Computed values

Within HSE06 hybrid DFT, Ru2CO (R3m) is found to have a calculated electronic band gap of 1.13 eV.
Ti3NbAl2C2 (#156) was studied in r²SCAN+D3(BJ)-ATM+SOC, where its calculated electronic band gap equals 0.00 eV.
Within r²SCAN+D3(BJ)-ATM, InSiTe2S (#5) (at 2 gigapascals) is found to have a calculated electronic band gap of 0.66 eV.
Within HSE06 hybrid DFT, YRu2SiP (I4mm) is found to have a calculated electronic band gap of 0.00 eV.
BaPdO3 (#186) (uniaxial strain ∥ [11-20]: +2.4%) was studied in B3PW91, where its calculated electronic band gap equals 3.59 eV.
NaTlZnS2 (#12) was studied in DFT-LDA, where its calculated electronic band gap equals 1.23 eV.
Ti2Nb2VFe (#12) was studied in DFT (PBEsol), where its calculated electronic band gap equals 0.00 eV.
Within HISS+SOC, Ga5PAsSb3 (#44) (at 1 gigapascals) is found to have a calculated electronic band gap of 1.02 eV.
Within TPSS, Ba2ZrTaO6 (#225) (at the lattice parameters of Ba2TiTaO6) is found to have a calculated electronic band gap of 0.00 eV.
reidite-type HfSiO4 was studied in HSE06 hybrid DFT, where its calculated electronic band gap equals 6.73 eV. Experiment gives HfSiO4 (amorphous) a band gap of 6.0 eV.
Ag2GeSiTe4 (#42) was studied in r2SCAN meta-GGA, where its calculated electronic band gap equals 0.19 eV.
Within rev-vdW-DF2, Ca3Zn2Ga (P4/mmm) (+1% biaxial strain in the (100) plane) is found to have a calculated electronic band gap of 0.00 eV.